{"formula": "W3NiB3", "sg": "#63", "case": "r²SCAN geometry, a < b < c setting", "xc": "LAK", "Fermi velocity averaged over the Fermi surface [×10⁵ m/s]": 5.44}
{"formula": "the reaction Co(PF3)2* → Co(PF3)* + PF3* on Co(0001)", "xc": "harmonic transition-state theory on RPBE//rev-vdW-DF2", "remark": "a bond is so stretched that an adsorbate may be little more than its pieces; a ligand is bound by another atom than usual; the saddle is mainly another motion than the bond's breaking; further bonds break past the saddle", "log10(k_1/s⁻¹), forward step, T = 200 °C": 11.1, "log10(k_1/s⁻¹), forward step, T = 300 °C": 11.4, "log10(k_1/s⁻¹), forward step, T = 400 °C": 11.6, "log10(k_rev/s⁻¹) at 300 °C, per site at unit coverages": 8.5}
{"formula": "polar dissociation of an isolated AlHCl molecule to AlH⁺ and Cl⁻ by electron impact", "xc": "PBE0-D3(BJ)//ωB97X-D3(BJ)", "remark": "not checked against measurements", "thermochemical threshold at 0 K [eV]": 8.38}
{"formula": "magnesium-doped tetragonal HfO2 (space group P42/nmc) with Mg on 3.12% of its cation sites and compensating vacancies on 1.56% of its O sites", "case": "Hf31MgO63 SQS supercell, one configuration, matched to the polar phase's (111) plane at +1% biaxial strain, own lowest-energy orientation", "xc": "r2SCAN+rVV10", "remark": "not checked against measurements; the tetragonal cell is distorted, and is tetragonal only on average", "direction-averaged optical permittivity": 4.66}
{"formula": "CaAg", "sg": "Cmcm", "case": "axes a < c < b", "xc": "PBEsol + Boltzmann transport with electron-phonon scattering", "remark": "the same calculation in r2SCAN missed its lab check", "phonon-limited electrical resistivity along a at 295 K [μΩ cm]": 14.2, "b-axis phonon-limited resistivity at 295 K [μΩ cm]": 12.8, "phonon-limited electrical resistivity along c at 295 K [μΩ cm]": 6.84, "resistivity due to phonon scattering at T = 295 K (1/σ_avg, with σ averaged over directions) [μΩ cm]": 10.2, "EMFP at 295 K (ρλ product / phonon-limited resistivity) [nm]": 13.0}
{"formula": "brookite TiO2 with 2 Ga for Ti and 1 O vacancy in 8 formula units", "case": "lowest arrangement found, stress-free, space group P1", "xc": "r2SCAN+rVV10", "remark": "not checked against measurements; the brookite cell's phonons weren't tested", "mean distance between titanium and its coordinating neighbours [Å]": 1.921, "Ti-site ECoN": 5.4, "mean distance between gallium and its coordinating neighbours [Å]": 1.918, "Ga-site ECoN": 4.9}
{"formula": "vacant O site near the boundary between non-crystalline Al2O3 and non-crystalline InGa3Zn2O8", "case": "site with 1 Ga, 2 In and 1 Zn neighbors in amorphous InGa3Zn2O8, 6.3 Å away from interface 1", "xc": "r²SCAN", "remark": "one site in one model; shallow levels aren't counted; a lower structure may be missing", "most stable charge state over the full E_F range of the a-InGa3Zn2O8 bandgap [e]": 2}
{"formula": "rutile SnO2", "sg": "P42/mnm", "case": "Ti on Sn's site, neutral, 1e20 defects/cm³, averaged over directions", "xc": "HSE06 (partly with r2SCAN force constants) + T-matrix and Boltzmann transport", "remark": "the same calculation in r2SCAN missed its lab check", "κ_L at 200 K [W/m·K]": 69.0, "κ_L at 400 K [W/m·K]": 31.1, "κ_L at 600 K [W/m·K]": 20.0}
{"formula": "monoclinic hafnium dioxide", "sg": "#14", "case": "Mg–vacancy defect pair (Mg_{Hf}–V_{O}), charge -2, on the O site with 4 Hf at 2.14 to 2.25 Å, atom: O with 2 Hf at 1.99 to 2.07 Å and 1 Mg at 2.02 Å, 2.0 Å from the defect", "xc": "r²SCAN", "remark": "the vacancy's electrons may be shared out unevenly", "QTAIM atomic charge of O in the ground state [e]": -1.32, "Bader charge difference Δq of O (defective minus pristine crystal) [e]": -0.03}
{"formula": "MoOCl2 on Mo/N-terminated β-Mo2N(001)", "xc": "detailed balance with unit sticking on RPBE//rev-vdW-DF2", "remark": "the same calculation in rev-vdW-DF2 missed its lab check on binding energies; some starts fell apart, so it may be short-lived", "common logarithm of the desorption rate coefficient k_des in s⁻¹ at 200 °C": -14.7, "common logarithm of the desorption rate coefficient k_des in s⁻¹ at 300 °C": -8.8, "common logarithm of the desorption rate coefficient k_des in s⁻¹ at 400 °C": -4.7}
{"formula": "gas-phase reaction SnEt2 → SnEt + Et", "xc": "a collision-limit estimate on ωB97M-V//PBE0-D3(BJ)", "remark": "not checked against measurements", "log10 of an upper bound on the high-pressure rate constant in s⁻¹ at 200 °C": -3.7, "log10 of an upper bound on the high-pressure rate constant in s⁻¹ at 300 °C": 0.4, "log10 of an upper bound on the high-pressure rate constant in s⁻¹ at 400 °C": 3.3}
{"formula": "transition structure for PtH2(CH3)2(CO) formation from Pt(CH3)2(CO) and H2 by gas-phase oxidative addition", "case": "triplet pathway, step 2 of 2", "xc": "ωB97X-D3(BJ)", "imaginary frequency magnitude [cm⁻¹]": 798, "sum of Hirshfeld charges on the atoms of the first reactant [e]": 0.03, "sum of atomic spin populations over the first reactant": 1.80}
{"formula": "reaction Al(iPr-amd)I2* → Al(iPr-amd)I* + I* on Al-terminated θ-CuAl2(001)", "case": "iPr-amd: N,N'-diisopropylacetamidinate", "xc": "harmonic transition-state theory on rev-vdW-DF2", "remark": "this method missed its lab check on barriers", "log10(k_1/s⁻¹), forward step, T = 200 °C": 11.4, "log10(k_1/s⁻¹), forward step, T = 300 °C": 11.6, "log10(k_1/s⁻¹), forward step, T = 400 °C": 11.7, "log10(k_rev/s⁻¹) at 300 °C, per site at unit coverages": 8.1, "log10 of the reactive uptake coefficient per gas-surface collision at T = 300 °C": 0.0}
{"formula": "isolated Al⁰–Br⁰ atom pair", "case": "interaction energy as a fraction of the bare internuclear repulsion, lowest state identified", "xc": "scalar-relativistic r2SCAN", "remark": "not checked against measurements", "screening function φ(1.8 Å)": -0.000489, "screening function φ(2 Å)": -0.00119}
{"formula": "C11b MoSi2(110) / 4 atomic planes of hcp Ti(0001) / C11b MoSi2(110) junction", "case": "stack listed bottom to top, 3:7:3 surface unit cells, maximum strain 0.6%, twist between close-packed rows of successive crystals 19° then 19°", "xc": "r²SCAN", "remark": "this method missed its lab check; an idealized interface", "Dupré work of adhesion W_A between Ti and the MoSi2 on top of it [J/m^2]": 4.00}
{"formula": "thermal ALD Rh on Rh(111), pulse sequence RhH(PF3)4 → 1,3-cyclohexadiene", "case": "doses: 10 Pa for 2 s then 100 Pa for 10 s, with 5 s purges, chd: 1,3-cyclohexadiene", "xc": "a mean-field microkinetic model on optB88-vdW//rev-vdW-DF2 (worse than guessing on published processes)", "remark": "this model missed its lab check; unlimited, CVD-like growth from an endless supply of gas, with solid C favoured; the precursor alone deposits more if its residues can form a compound", "net Rh growth per cycle at 200 °C [atoms/nm²]": 3.4}